Simulation summary

- NiCo₂Al₃ [I4/mmm, #139]: LDA (remark: doubtful) volume 11.1 Å³/atom
- NiRhF₆ [P312, #149]: r2SCAN largest spin moment on one atom 1.795 μB
- PtAu₂Cu₄ [Cmmm, #65]: MACE-MPA-0 (machine-learned potential) (remark: without LO-TO splitting) highest zone-center phonon frequency 210 cm-1
- ordered Al₀.₇₅Ga₀.₂₅PS₃Se [P1, #1], +1% biaxial (001) strain at constant perpendicular cell length: r2SCAN mean electron effective mass 0.91 m_e
- LuC₂ [C2/m, #12]: PBEsol density 9.230 g/cm³, mean distance to the nearest neighbour 1.659 Å, lattice constant a 4.956 Å, lattice constant b 4.876 Å, lattice constant c 5.994 Å, β of the conventional cell 98.68 °; vs experimental value: LuC2 (I4/mmm): density = 8.728 g/cm³ (X-ray)
- YbBr2 [Pnnm]: r2SCAN bulk modulus 25 GPa
- Zr₂AlC MAX phase: vdW-DF3-opt1 density of states within about 0.2 eV of the Fermi level 0.350 states/eV per atom
- orthorhombic-I ZrO2 [Pbca], +0.8% biaxial strain in the (001) plane: PBEsol mean electron effective mass 1.31 m_e
- HfRh2Cu [P4/mmm]: r2SCAN elastic constant C13 180.7 GPa, elastic constant C33 290.1 GPa, elastic constant C44 115.1 GPa, Poisson's ratio (Hill average) 0.313, longitudinal speed of sound in a polycrystal 5.090 km/s, transverse speed of sound in a polycrystal 2.657 km/s
- In2Ga4SeS5 [Cm], +3.6% shear strain between [010] and [100]: HSE06+D3(BJ) theoretical smallest direct gap 1.970 eV
- SiSb₄Te₇ [P3̄m1, #164], ε_biax = -1.2% in the (0001) plane: r2SCAN+rVV10 energy relative to the unstrained cell 2.390 meV/atom, mean in-plane stress, positive in tension -1.018 GPa
- V₂CoNi₃ [P4/mmm, #123]: PET-OMat-S (machine-learned potential) shear modulus (Hill average) 79.80 GPa, Young's modulus (Hill average) 210.7 GPa, elastic constant C11 346.0 GPa, elastic constant C12 91.27 GPa, elastic constant C13 144.8 GPa, elastic constant C33 305.4 GPa
- LaRu₁₂B₆ [R3̄m, #166]: r2SCAN formation energy -0.27 eV/atom
- MgGeP₂ [I4̄2d, #122], ε_biax = +3% in the (001) plane: PET-OMat-S (machine-learned potential) volume 22.9 Å³/atom
- Ba₂Cu₄Zn₃Ga [P4̄m2, #115]: r2SCAN formation energy -0.12 eV/atom
- Ga₂B₃N₅ [Cm, #8], ε_biax = -1.5% in the (010) plane: HSE06 theoretical band gap 4.44 eV